Simulation summary

MgCdZn₂O₄ (space group R3m), +3% equibiaxial strain in (112̄0), other strain components zero; r2SCAN meta-GGA; average electron effective mass 0.20 mₑ
CHCl₃ (space group P6₃), at 3 GPa; r²SCAN+D3(BJ); average electron effective mass 1.26 mₑ
β-Al₂TiO₅ (space group Cmcm), +2.4% isotropic strain within the (001) plane; TASK; average electron effective mass 3.01 mₑ
2H-WSe2 (space group P63/mmc), +1.12% shear strain between [11-20] and [1-100]; TASK (remark: doubtful); average electron effective mass 0.54 mₑ
HgZrF6 (space group P-31c); DFT (PBEsol); average electron effective mass 0.79 mₑ
tetragonal WO3 (space group P4/ncc), +1.2% uniaxial strain along [100]; optB88-vdW; average electron effective mass 0.23 mₑ [experimental value: unstrained WO3 (P21/c): electron mass = 0.9 m_e (298 K, approximate value)]
Cs₄Ag₂PAs (space group Amm2); r2SCAN meta-GGA (remark: doubtful); average electron effective mass 0.40 mₑ
YBO3 (space group R-3c); r2SCAN meta-GGA; average electron effective mass 1.13 mₑ
BeO (space group P4₂/mnm), -3% [100] uniaxial strain; r2SCAN meta-GGA; average electron effective mass 0.58 mₑ
C₁₂O₁₂Ru₄S₄ (space group I4̄3m), at 3 GPa; TASK; average electron effective mass 3.50 mₑ
Lu2CCl2 (space group R-3m), at 3 GPa; r²SCAN+D4; average electron effective mass 0.50 mₑ
RhPS (space group Pmn21); DFT (PBEsol) (remark: doubtful); average electron effective mass 0.49 mₑ
K₂HfClBr₅ (space group I4mm); DFT (PBEsol) (remark: doubtful); average electron effective mass 1.12 mₑ
SnGa₄S₇ (space group Pc), +2% equibiaxial strain in (001), other strain components zero; r2SCAN meta-GGA; average electron effective mass 0.37 mₑ
demicheleite-(Br) (BiSBr); rev-vdW-DF2; average electron effective mass 0.37 mₑ
In₅AlP₆ (space group Pm); r2SCAN meta-GGA; average electron effective mass 0.11 mₑ
BAl₃As₂P₂ (space group Pm); LAK; average electron effective mass 0.39 mₑ
YAB (YAl3B4O12) (space group R32), at 16 GPa; HLE17 (remark: doubtful); average electron effective mass 3.26 mₑ
GeSi₁₃ (space group Cm); DFT (PBEsol) (remark: doubtful); average electron effective mass 0.26 mₑ
LiCd2GaS4 (space group I-4), +4.5% biaxial strain in the (001) plane, other dimensions held; GLLB-SC; average electron effective mass 0.24 mₑ
alpha-quartz SiO₂, +3% [0001]/[112̄0] shear strain; GLLB-SC (remark: doubtful: the differences between the cells may be largely numerical noise or rounding); average electron effective mass 0.55 mₑ [experimental value: SiO2 (amorphous): electron mass = 0.5 m_e (film, tunnelling effective mass, thermally grown thin oxide, Fowler-Nordheim tunnelling)]
AlVO₄ (space group Cmcm); DFT-LDA (remark: doubtful); average electron effective mass 2.18 mₑ
CsRbLi₂Br₄ (space group Imm2), +1.2% [100]/[010] shear strain; r2SCAN meta-GGA; average electron effective mass 0.39 mₑ
Nb₃VS₁₀ (space group Pm); TASK (remark: doubtful); average electron effective mass 1.29 mₑ
Zn2CdTe3 (space group Cmc21); DFT (PBEsol); average electron effective mass 0.08 mₑ
RbMg₄As₃ (space group P4/mmm); DFT-LDA (remark: doubtful); average electron effective mass 0.44 mₑ
Pb₅Se₂I₆ (space group C2/m); DFT-LDA; average electron effective mass 0.45 mₑ
Rb₃PoF (space group Pm3̄m); r2SCAN meta-GGA; average electron effective mass 0.23 mₑ
SiN2 (space group Pa-3), -1.2% uniaxial strain along [001]; mBEEF; average electron effective mass 0.64 mₑ
CdBi₂S₄ (space group R3̄m), -1.5% [11̄00] uniaxial strain; r²SCAN+D3(BJ); average electron effective mass 0.24 mₑ
MgHgZn₂TeSe₃ (space group Cm), -3% isotropic strain within the (001) plane; HSE06 hybrid DFT; average electron effective mass 0.13 mₑ
wurtzite-stannite MgCu₂SiSe₄, +1% [010] uniaxial strain; r2SCAN meta-GGA; average electron effective mass 0.17 mₑ